Simulation summary

Within B2GP-PLYP-D3(BJ)//ωB97X-D3(BJ), the gas-phase dissociative electron attachment e⁻ + SbCl2(NEt2) → SbCl(NEt2)⁻ + Cl (remark: not checked against measurements) is found to have a thermochemical threshold energy at 0 K of 1.98 eV.

Within r2SCAN on HSE06 geometries, the Si-Ge pair (Si_Al–Ge_Al) in corundum (aluminium oxide) (charge -1, spin 1/2, about C3 symmetry, nucleus: O with 1 Si at 1.77 Å and 2 Al at 1.81 to 1.84 Å, 2.77 Å from the atom with the most spin, mean of 3 alike) (remark: this charge is never the stable one) is found to have a quadrupole coupling eQVzz/h of ¹⁷O of 4.64 MHz and a net spin on the atom (in its Voronoi cell) of 0.040 electrons.

Within r²SCAN, phosphorus trapped by the titanium vacancy in orthorhombic titanium disilicide (TiSi₂) (Fddd) (7 Si and 4 Ti around P, after a single Si atom has migrated from its regular site to one normally occupied by Ti) (remark: not checked against measurements; the lowest interstitial has a host atom off its site, which may take a high barrier to reach; in the undisturbed crystal it would dissolve less, bind to vacancies more strongly and perhaps move faster) is found to have a binding energy of interstitial P to the vacancy (positive if they attract, with zero-point energy) of 1.93 eV.

Within PBEsol ΔSCF on r2SCAN+rVV10 geometries, a C atom (in C3H9Si; bonded to 3 H and Si, and to Ta of the surface; one of 2 alike) of reacted SiMe3Cl (split into C3H9Si (on Ta) and Cl (on Ta)) on clean (110) surface of tantalum (adsorbed at an areal density of 0.81/nm²) (remark: its lab check passed, but had no case like this; other products may be lower) is found to have a core-level C 1s binding energy (from the Fermi level, calibrated to one measured line) of 283.98 eV.

A substrate-free layer, 0.22 nm thick, parallel to the (0001) plane of hexagonal rhenium (Re) (P6₃/mmc) (1 monolayer) was studied in PBEsol on rescaled r2SCAN geometries (remark: the relaxation wasn't fully converged), where its largest atomic magnetic moment equals 0.65 μB and its net sum of the atomic magnetic moments (per 1-atom cell) equals 0.65 μB.

The H-vacancy pair (Hᵢ–V_As) in zinc blende aluminum arsenide (F4̄3m) (charge +2, C3v symmetry, local vibrational mode: the highest of 3, mainly a stretch of Al-H) was studied in r²SCAN, where its isotope shift of the harmonic wavenumber (D in place of the defect's H) equals -431.2 cm-1 and its harmonic H/D wavenumber ratio (D in place of the defect's H) equals 1.390.

Within HSE06 ΔSCF on r2SCAN geometries, Sc on Hf's site next to Y on Hf's site in monoclinic HfO2 (P21/c) (charge 0, atom: Sc with 7 O at 2.06 to 2.29 Å, part of the defect) (remark: such values missed their lab check, which had only other elements) is found to have a core-level Sc 2p binding-energy shift (relative to Sc on Hf's site at charge -1) of 0.31 eV.

monoclinic (P21/c) ZrO2 with Al on 3.12% of the cation sites and H on 1.56% of the anion sites (stress-free, one quasi-random Zr31AlO63H cell) was studied in HSE06 on r2SCAN+rVV10 geometries (remark: not checked against measurements), where its energy relative to the polar Pca21 phase equals -60.3 meV per formula unit.

Within transition-state theory on rev-vdW-DF2//r2SCAN+rVV10, the etch step *TiCl2 + HCl(g) → *TiCl2-Cl + H (on 1 O) (HCl splitting its H-Cl bond; once the site has reacted with 2 HCl) on clean anatase TiO₂(001) (surface area of 1.28 nm² per cell) (remark: not checked against measurements; the reference surface relaxed to a lower form; the surface is metastable, as it has a lower form) is found to have a log10 of the rate of crossing the barrier in s⁻¹ (from the gas at 1 Torr, per free site, 250 °C) of 4.2 and a log10 of the rate of crossing the barrier in s⁻¹ (from the gas at 1 Torr, per free site, 600 °C) of 3.6.

the elementary step CH₂CHCH₂O* + * → CH₂CHCH₂* + O* on Ni(111) was studied in r2SCAN+rVV10//rev-vdW-DF2 (remark: not checked against measurements), where its reaction energy (each species adsorbed separately) equals -0.59 eV.

Gd in place of Hf at the 180° domain wall on (110) in polar orthorhombic (Pca21) HfO2 (with the tetragonal pattern reversed and the polar layers in register, charge -1, defect at (0, 0, 0) of the non-polar parent's cell, one defect per 73 Å² of wall) was studied in PBEsol on r2SCAN+rVV10 geometries (remark: not checked against measurements; uncorrected for its images' field, which can attract the wall), where its binding energy to the wall (positive if they attract) equals 0.051 eV and its size of its energy difference between the two domains equals 0.002 eV.

1L-PtSe₂ on polar 1L-CuBiP₂Se₆ (√3×√3-on-1×1 heterostructure, rotation angle θ = 30°, misfit strain in the polar layer, which is polarized toward the PtSe₂ on its Cu-containing side) was studied in HSE06 on r2SCAN+rVV10 geometries (remark: not checked against measurements), where its computed band gap equals 1.73 eV.

CH₄(ads) → CH₃(ads) + H(ads) on Si-terminated IrSi(011), axes b < a < c, at an F precoverage of 10.2 nm⁻² (in-plane cell area 1.57 nm²) was studied in harmonic transition-state theory on RPBE//rev-vdW-DF2 (remark: the surface itself rearranges; the layer rearranges into a lower form than its reference; an adsorbed state may be short-lived; the layer has a lower arrangement that the search missed; the search may have missed a lower arrangement of the layer; may include a further rebuilding of the surface; the products may have a lower form, or attract; may be too fast, as any rise to the separated fragments isn't counted; a reactant or product has no intact minimum), where its log10 of the backward rate constant in s⁻¹ (300 °C, per site at unit coverages) equals 11.8.

the aqueous half-reaction [Ru(NH3)4(H2O)2]⁴⁺ + e⁻ ⇌ [Ru(NH3)4(H2O)2]³⁺ was studied in PBE0-D3(BJ)/SMD//B3LYP-D4 with 12 explicit outer waters (remark: the method's mean absolute error on like measurements is 0.19 V; a species often fell apart among outer waters), where its standard reduction potential vs SHE equals 1.88 V.

One impact of a neutral 25 eV Ar atom on bare Ru(0001) slab (projectile launched perpendicular to the surface, aimed to miss top-layer ruthenium by 0.77 Å and ruthenium 2.0 Å deep by 1.30 Å, 0 K substrate, depths taken from the highest host atom, negative above it) was studied in r2SCAN molecular dynamics (remark: one trajectory, not a mean), where its distance from the projectile to its nearest atom (at 37.7 fs) equals 2.02 Å, its distance from the projectile to its nearest atom (at 48.3 fs) equals 2.04 Å, its distance from the projectile to its nearest atom (at 67 fs) equals 2.95 Å, its distance from the projectile to its nearest atom (at 75.8 fs) equals 3.29 Å, its distance from the projectile to its nearest atom (at 84.5 fs) equals 3.62 Å and its distance from the projectile to its nearest atom (at 102 fs) equals 4.49 Å.

The band of the Ir-C stretch of CH3 bonded to Ir (one mode per cell) at the reacting site after the step Pt(MeCp)Me3 → Pt(MeCp)Me2* + Me* on bare Ir(111) (1.0 nm² cell) was studied in GGA-PBEsol (remark: not checked against measurements; other bonds also changed, which the equation doesn't show; the product may have lower forms), where its infrared intensity (per cell, field normal to the surface) equals 0.0 km/mol.

Within PBEsol on rescaled r2SCAN geometries, a substrate-free layer, 1.13 nm thick, parallel to the (112) plane of tetragonal niobium arsenide (NbAs) (I4₁md) (asymmetric slab of 10 atomic layers, ordered H adlayer (3.2 atoms/nm²) on the Nb-terminated top surface) (remark: not checked against measurements) is found to have an adsorption energy per H atom (against ½ H2, negative if bound, without zero-point energy) of -1.04 eV.

Si₂H₆* → SiH₃SiH₂* + H* on Ni/Si-terminated NiSi(111) with 1.9 EtCp/nm² preadsorbed (in-plane cell area 1.54 nm²) was studied in RPBE//rev-vdW-DF2 (remark: the reactant is unbound in this method, so this means little), where its activation barrier from the adsorbed reactant equals 0.28 eV.

The recoil ejection of AlF from the surface of AlN (0001) bearing three F atoms for each four Al atoms of the top layer (outward momentum normal to the surface imparted to the entire AlF moiety, attached via 3 Al–N bonds with its Al lying 1.67 Å beneath the topmost atom, 1.00 nm² simulation cell, 0 K) was studied in r²SCAN (remark: not checked against measurements), where its frozen-atom removal energy (to take neutral AlF far away with every atom frozen) equals 9.49 eV.

GaAlAs₂ (P-4m2) containing 1.4×10²¹ Si atoms/cm³ in place of 12.5% of the Al atoms (ordered alloy, periodically repeated neutral dopants, lattice constants fixed at the undoped r2SCAN values, no SOC) was studied in LAK on r2SCAN geometries (remark: the same calculation in HSE06 missed its lab check; the sampled k-points may miss some valleys), where its Fermi level above the valence band edge equals 2.226 eV, its rise of the absorption edge equals 0.292 eV, its optical effective mass of the electrons equals 0.395 m_e and its unscreened plasma energy equals 2.19 eV.

P21/c monoclinic ZrO₂ with cation-site Sc (6.25%) and anion-site Cl (3.12%) (zero external stress, random alloy modelled by one Zr₃₀Sc₂O₆₂Cl₂ SQS) was studied in GGA-PBEsol (remark: not checked against measurements), where its energy relative to the polar Pca21 phase equals -56.5 meV per formula unit.

Within HSE06 on r2SCAN geometries, an O atom (bonded to 4 In; 2.76 Å from the defect) at interstitial H (charge -1; as H on metal; nearest metals Zn at 1.7 Å, In at 2.0 Å, Zn at 2.5 Å, In at 3.1 Å and In at 3.3 Å) in amorphous In-Zn mixed oxide with a molar In-to-Zn ratio of 2:1 (remark: such values missed their lab check; a learned potential made the glass; usually not the lowest form at this charge; includes a lasting rearrangement of the glass) is found to have a quadrupole coupling C_Q of ¹⁷O of 2.22 MHz.

Within DD-PBE0 on HSE06 geometries, the W-La pair (W_Hf–La_Zr) in HZO (HfZrO₄) (Pc) (polar orthorhombic phase, Hf and Zr in alternate (001) planes, charge 0, spin 1/2, about C1 symmetry, nucleus: O with 1 W at 1.98 Å, 2 Zr at 2.15 to 2.27 Å and 1 Hf at 2.38 Å, 1.98 Å from the atom with the most spin) is found to have an isotropic ¹⁷O hyperfine coupling a of 1.36 MHz, an axial ¹⁷O hyperfine coupling b (A∥ = a + 2b) of -4.60 MHz, a quadrupole coupling eQVzz/h of ¹⁷O of -2.52 MHz and a net spin on the atom (in its Voronoi cell) of 0.028 electrons.

Within r2SCAN+rVV10, an isolated Ga adatom on Pt(100) is found to have an energy change on exchange with a surface atom of 0.579 eV.